Within r2SCAN+rVV10, for the best-conducting or the mean polarisation, HfSiS [P4/nmm] is found to have a lowest plasmon energy (best-conducting or mean polarization) of 21.00 eV.
Within r2SCAN+rVV10, niobium dioxide fluoride [Cc] is found to have a cell volume per atom of 13.7 Å³ per atom.
Within r2SCAN, of the electrons alone, at long wavelengths, LiPbLaCl6 [P3] is found to have a birefringence of 0.041 and an optical refractive index of 2.007.
KB5C [P4/nmm] was studied in r²SCAN, where its εs equals 6.7.